Simulation summary

indium zinc oxide (amorphous, 5 In per 1 Zn), In atom (bonded to 5 O; 2.31 Å from the defect) at an O vacancy (charge +2; the missing O was bonded to 3 In and 1 Zn; nearest metals In at 2.2 Å, In at 2.3 Å, Zn at 2.7 Å, In at 2.7 Å and In at 3.4 Å) by LAK on r2SCAN geometries (remark: such values missed their lab check, which had only other elements; a learned potential made the glass) => ¹¹⁵In quadrupolar coupling constant C_Q 121 MHz
indium gallium oxide (amorphous, 3 In per 1 Ga), In atom (neighbours O at 2.05, 2.08, 2.12, 2.17 and 2.18 Å; nearest metal In at 3.25 Å; 2.64 Å from the defect) at an O vacancy (charge +2; the missing O was bonded to 4 In; nearest metals In at 2.5 Å, In at 2.6 Å, In at 2.7 Å, In at 2.8 Å and Ga at 2.9 Å) by HSE06 on r2SCAN geometries (remark: such values missed their lab check, which had only other elements; a learned potential made the glass; the sign means little, as η is near 1) => ¹¹⁵In quadrupolar coupling constant C_Q -166 MHz, EFG asymmetry parameter η 0.98
indium gallium oxide (amorphous, 2 In per 1 Ga), In atom (bonded to 6 O at 2.09 to 2.28 Å), pristine structure from quench run 3 by HSE06 on r2SCAN geometries (remark: such values missed their lab check, which had only other elements; a learned potential made the glass) => ¹¹⁵In quadrupolar coupling constant C_Q 136 MHz
non-crystalline In–Ga–Zn oxide with [In]:[Ga]:[Zn] = 3:1:1, In atom (bonded to 6 O; 3.41 Å from the defect) at an O vacancy holding two H (charge 0; as two H on metals; the missing O was bonded to 3 In and 1 Zn; nearest metals In at 2.1 Å, In at 2.1 Å, Zn at 2.3 Å, In at 2.5 Å and Zn at 2.9 Å) by DFT (r2SCAN) (remark: such values missed their lab check, which had only other elements; a learned potential made the glass) => ¹¹⁵In quadrupolar coupling constant C_Q -133 MHz, EFG asymmetry parameter η 0.81
indium zinc oxide (amorphous, 2 In per 1 Zn), In atom (neighbours O at 2.08, 2.08, 2.09, 2.21 and 2.25 Å; nearest metal In at 3.14 Å; 2.89 Å from the defect) at interstitial H (charge +1; as a hydroxyl; nearest metals Zn at 2.4 Å, In at 2.6 Å, Zn at 2.8 Å, In at 2.9 Å and In at 2.9 Å) by DFT (r2SCAN) (remark: such values missed their lab check, which had only other elements; a learned potential made the glass) => ¹¹⁵In quadrupolar coupling constant C_Q 309 MHz, EFG asymmetry parameter η 0.27